First-principles data

LaNi2Sb2 (P4/nmm) was studied in r2SCAN, where its total magnetic moment per atom equals 0.0 μB per atom.
Within r2SCAN+rVV10, TlTbS2 (R-3m) is found to have a calculated density of 6.85 g cm⁻³ and a formation energy with respect to competing phases of -29 meV atom⁻¹.
Sr16Ti16O47S (Fmm2) was studied in r2SCAN, where its calculated energy band gap equals 1.9 eV.
Tl2Mg24Te13Se13 (R3) was studied in HSEsol, where its mean atomic volume equals 30 Å^3/atom.
Within r2SCAN+rVV10, orthorhombic cobalt diselenide (Pnnm) is found to have a calculated energy band gap of 0.0 eV. When CoSe2 (phase not stated) is measured, the band gap is 0 eV (a metal, no gap).
Sc6Hf6Ti4C11 (R-3m) was studied in r2SCAN, where its formation energy equals -0.8 eV/atom.
Within r2SCAN, the silica(0001) surface (P6/mmm) is found to have an E_surf of 0.0 J/m^2. Experiment gives SiO2 (amorphous) a mean surface energy of 0.259 J/m² (296 K, surface in air, HF solution calorimetry).
Within r2SCAN, Ba8Ta14WTcO48 (P312) (remark: the magnetic order is undecided) is found to have a total magnetic moment per atom of 0.0 μB per atom.
the RhBiSb(100) surface (P2_1/c) was studied in the study of adsorption in HSE06+D4 (starting from r2SCAN+rVV10's structures), where its ΔE_H* (HSE06+D4) equals -0.27 eV.
Within HSE06, of the electrons alone, at long wavelengths, LaTiSbO6 (P312) is found to have a refractive index of 1.985 and a Δn of 0.147.
Ca4Sn3Te7 (R-3m) was studied in HSE06 with spin-orbit coupling, where its ΔE_g (smallest vertical gap minus band gap, HSE06 with SOC) equals 0.00 eV and its decrease in the HSE06 bandgap on including SOC equals 0.20 eV.
Hf8Cu5Pb2 (I4/mmm) was studied in r2SCAN (remark: the magnetic order is undecided), where its largest atomic magnetic moment equals 0.16 μ_B, its μ_0M_s equals 0.03 T, its magnitude of the spin polarisation P at the Fermi energy equals 13 % and its ferromagnetic stabilization energy relative to the lowest competing magnetic order equals 0.0 meV per magnetic atom.
Within r2SCAN, Ca3Gd9Al13Si7O44N4 (C2) (remark: the magnetic order is undecided) is found to have a total magnetic moment per atom of 0.1 μB per atom.
CuTaO3 (R-3c) was studied in r2SCAN+rVV10, where its calculated density equals 8.90 g cm⁻³, its formation energy with respect to competing phases equals 76 meV atom⁻¹ and its cohesive energy E_c equals 6.48 eV/atom.
Nb4W2NiTl2 (I4/mmm) was studied in r2SCAN, where its mean atomic volume equals 19 Å^3/atom.
Within r2SCAN, CoRh3 (Pm-3m) is found to have a calculated density of 11.49 g cm⁻³, a formation energy with respect to competing phases of 35 meV atom⁻¹, a cohesive energy E_c of 5.24 eV/atom and a density of states at the Fermi level of 0.98 per eV per atom.
CaTe2O2F10 (P-1) was studied in r2SCAN+rVV10, where its formation energy equals -2.4 eV/atom.
Within r2SCAN+rVV10, alpha-strontium is found to have a total magnetic moment per atom of 0.2 μB per atom.
Within r2SCAN, LaYCo (Immm) is found to have a shear modulus of 18 GPa and a modulus of elasticity of 46 GPa.
Pd5Tl (C2/m) was studied in r2SCAN, where its total magnetic moment per atom equals 0.0 μB per atom.
the TiNiSi(11-20) surface (P-62m) was studied in r2SCAN, where its E_surf equals 2.5 J/m^2.
Within r2SCAN+rVV10, Ta3SeI4Br3 (P6_3mc) is found to have a calculated density of 7.15 g cm⁻³, a formation energy with respect to competing phases of -6 meV atom⁻¹ and a cohesive energy E_c of 4.26 eV/atom.
Within r2SCAN, the CaPt2Ga2(112) surface (I4/mmm) is found to have a vacuum work function of 4.0 eV.
Within r2SCAN, the Zr5Cd2B8Bi(0001) surface (P3m1) is found to have an E_surf of 0.1 J/m^2.